Crystal	System	Functional	Remark	Result
Ta(NH₂)F adsorbed on the nitrogen-terminated (101̄1) face of epsilon-phase TaN	-	optB88-vdW//rev-vdW-DF2	the same calculation in rev-vdW-DF2 missed its lab check	formation energy (against Ta(s), HF(g), NH3(g) and H2(g)) -3.48 eV
CH₂NCH₂* on Ir(111)	-	r²SCAN+rVV10//rev-vdW-DF2	the same calculation in rev-vdW-DF2 missed its lab check	formation energy (against CH4(g), NH3(g) and H2(g)) 1.94 eV
single N-for-O substitution in an amorphous InGaZnO₄ model obtained by cooling at 270 K ps⁻¹	original O coordination: 1 Ga at 1.90 Å, 2 Zn at 1.98 and 2.05 Å, 1 In at 2.19 Å, electron chemical potential at the CBM, referred to half a molecule each of N₂ and O₂	HISS	a learned potential made the glass; not checked against measurements, and a related check on crystals missed; one site in one model	formation energy (charge +1) 6.12 eV; formation energy (charge -1) 3.75 eV
Rh(C2H4)2Cp adsorbed on Rh(111) precovered with 1.9 (Cp) per nm²	1.57 nm² cell	r²SCAN+rVV10//rev-vdW-DF2	the same calculation in rev-vdW-DF2 missed its lab check on clean surfaces; the slab's lower magnetic state isn't used	formation energy (against Rh(C2H4)2Cp(g)) -1.29 eV; change in adsorption energy from the clean surface (positive if weaker) 0.48 eV
Mo(CH₂CHCH₂)(CO)₂* on Mo(111)	-	optB88-vdW//rev-vdW-DF2	the same calculation in rev-vdW-DF2 missed its lab check	formation energy (against Mo(s), CH4(g), H2O(g) and H2(g)) 3.00 eV
substitutional N at the O site in a-InGaZnO with In:Ga:Zn = 2:1:2	Fermi level at the conduction band edge, reference states ½N₂ and ½O₂, oxygen site with original nearest neighbors Zn (1.97 Å) and In (2.04, 2.09 Å)	r2SCAN	a learned potential made the glass; not checked against measurements, and a related check on crystals missed; a single hole may be bound too weakly; one site in one model	formation energy (charge 0) 4.49 eV
cyclo[CCHCHCHCHCH] adsorbed on Ni(111)	-	optB88-vdW//rev-vdW-DF2	the same calculation in rev-vdW-DF2 missed its lab check	formation energy (against CH4(g) and H2(g)) 5.94 eV
a Si vacancy near the interface of SiO2 on Si(110)	1.0 Å into the Si from interface 1, at a site bonded to 1 O + 3 Si, Fermi level at the VBM of Si, against Si	HSE06	one site in one model; includes a wider rearrangement of the stack; not checked against measurements	formation energy (charge +1) 1.95 eV; formation energy (charge 0) 2.06 eV; formation energy (charge -1) 3.18 eV; formation energy (charge -2) 4.71 eV